Calculated properties

We ran r2SCAN+rVV10 with HSE06 band edges on InAs(110) covered by SrO(100) and found that its valence-band edge of SrO above that of InAs is -2.03 eV and its conduction-band edge of SrO above that of InAs is 2.46 eV. We ran r2SCAN+rVV10 on CuGaS2(110) with a ScNiBi(110) overlayer and found that its work of separation (WoS) is 1.30 J/m2, its minimum distance across the interface d_min is 2.23 Å and its interface dipole is -1.11 eV.